Calculated properties

AuPdCs₂O₄ (010) surface (Amm2), 13.0 Å film
functional: r²SCAN+D3(BJ)
calculated band gap: 0.00 eV

ordered MgS₀.₈Se₀.₂ (100) surface (I4/mmm), 5.6 Å film
functional: HISS
calculated band gap: 1.18 eV

GaSc₃O (110) surface (Cmcm), 9.5 Å film
functional: HISS
calculated band gap: 0.00 eV

InCdPSe (112̄0) surface (R3m), 6.3 Å film
functional: HSE06
calculated band gap: 1.96 eV

Ni₂PdCo₃ (101) surface (P4/mmm), 4.9 Å film
functional: vdW-DF2
calculated band gap: 0.00 eV

ReTl₂Cl₂Br₄ (C2/m)
functional: HSE06
remark: not the ground state
calculated band gap: 2.34 eV

ordered Cd₀.₄Zn₀.₆S₀.₄Se₀.₆ (112̄0) surface (R3m), 4.0 Å film
functional: HSE06
calculated band gap: 3.24 eV

RhTeS₂ (112̄0) surface (R3̄m), 8.8 Å film
functional: HSE06
calculated band gap: 0.00 eV